{"formula": "rhombohedral In4MnMgSe8", "sg": "R3m", "case": "(01-12) surface, half a layer of Mg termination above 2 Se", "xc": "r2SCAN+rVV10", "work function φ [eV]": 5.0}
{"formula": "tetradymite-type Bi2TeSe2", "case": "N on the Se site (NSe), defect formation energy minimized over growth conditions", "xc": "r2SCAN+rVV10 with HSE06 band edges", "energy of defect formation with the Fermi level at the gap centre [eV]": 2.93}
{"formula": "monoclinic YP5", "sg": "P21/m", "case": "P vacancy (VP), Wyckoff 4f, x = 0.29, y = 0.53, z = 0.4, most favourable chemical potentials for this defect", "xc": "r2SCAN with HSE06 band edges", "energy of defect formation with the Fermi level at the gap centre [eV]": 1.30}
{"formula": "tetragonal Ga6AgSr", "sg": "P4/mmm", "case": "(001) surface, half a layer of Sr termination above Ga", "xc": "r2SCAN", "surface relaxation Δz of the outer Sr atoms (relative to the slab center, outward positive) [Å]": -0.17}